At the r2SCAN+rVV10 level, Cd substituting for Ag in Hf4CoAg (space group P4/mmm) (1 in 4) shows a DOS within ~0.4 eV of E_F of 0.599 states/eV per atom, a degree of spin polarisation around E_F of -4.48 %, a cell spin magnetic moment of 3.787 Bohr magnetons and a highest spin moment of any atom of 1.382 Bohr magnetons.

At the r²SCAN level, the neutral N interstitial (N_i) in Rh3Ta4 (space group P6/mmm) (28-atom cell) (remark: doubtful: the average over energy may be far from the value at the Fermi level itself, and can even change the other way) shows a DOS within ~0.4 eV of E_F of 0.619 states/eV per atom.